Calculated properties

## MoBe8Si7As12P4 [P1]
r2SCAN meta-GGA results
remark: the magnetic order is undecided
largest atomic moment: 1.25 μB
magnetisation: 0.04 T
lead of parallel spins over the best other order: -3 meV per magnetic atom

## lanthanum manganese oxide LaMn7O12 [Im-3], neutral v_O
r2SCAN meta-GGA results
change of the net moment by a vacancy: 2 μB